When the (100) surface of SrAu5Ga (I-4m2) (3.6 Å film) is calculated with TASK (remark: doubtful), the DOS near EF (about ±0.2 eV) is 0.193 states/eV per atom. We ran DFT (PBEsol) on the (110) surface of Ti3GaC (C2/m) (8.9 Å film) and found that its DOS near EF (about ±0.2 eV) is 0.794 states/eV per atom.